compound & symmetry & system & theory & remark & result \\
\hline
ordered Cd0.5Zn0.5Se & No. 5 & Bi replacing Se (next to 1 Cd and 3 Zn), sublattice concentration 1/18 & r²SCAN & - & substitution energy 2.99 eV \\
CoFe6Ge & No. 166 & neutral B interstitial, 32 atoms per supercell, pure elements as reference & PET-OMat-S (machine-learned potential) & - & defect formation enthalpy ΔH_f 0.88 eV \\
Cd2MgO5Zn2 & No. 8 & Hg replacing Zn (site 2 of 2), sublattice concentration 1/6 & LDA & doubtful: it includes the strain energy of another functional's geometry & substitution energy 2.64 eV \\
GeLa6P2Te3 & No. 2 & neutral Ge antisite on the P site, cell size N_atoms = 36 & r²SCAN & - & electronic density of states near the Fermi level (within about 0.4 eV) 0.344 states/eV per atom \\
Zn2CrAl3O8 & R-3m & neutral Zn vacancy, 28-atom cell & r2SCAN+rVV10 & - & M_tot per cell 4 μ_B \\
Sr2HgAsSb & Cmc21 & - & PBEsol & - & formation energy -0.88 eV/atom \\
Ti8Zn & No. 139 & (100) face, d_slab = 8.6 Å & r²SCAN & - & electronic density of states near the Fermi level (within about 0.2 eV) 1.335 states/eV per atom \\
Al2CTa3 & No. 213 & Ge replacing C, sublattice concentration 1/4 & mBEEF & - & calculated E_gap (HOMO-LUMO) 0.000 eV \\